Computed values

tetragonal ZrFeNiSi2 (space group I-4m2, No. 119), neutral vacancy on the Fe sublattice (V_{Fe}), 25-atom cell / r²SCAN+SOC / DOS near E_F (about ±0.4 eV): 0.495 states/eV per atom
tetragonal Ta8V (space group I4/mmm, No. 139), (110) surface plane, 13.8 Å film / r2SCAN / mean distance to the closest neighbouring atom: 2.755 Å / vertical distance between the film's topmost and bottommost nuclei: 11.41 Å / closest atom–atom distance: 2.651 Å
marcasite-type NiSe2, Co on the Ni site (Co_{Ni}), 1 in 8 / PBEsol / substitution energy: -0.2 eV
orthorhombic Gd3YCu2O8 (space group Amm2, No. 38) / MACE-MPA-0 (machine-learned potential) / enthalpy of formation: -2.8 eV/atom